Computed values

Formula & Symmetry & System & Method & DOS near E_F (about ±0.2 eV) [states/eV per atom] & Strain-induced change in total energy [meV per atom] & Stress along the uniaxial loading direction (positive for tension) [GPa] \\
\hline
W2MoSi6 & C2/m & +1.5% uniaxial strain along [100], other dimensions held & DFT (PBEsol) & 0.096 & 4.777 & 7.615 \\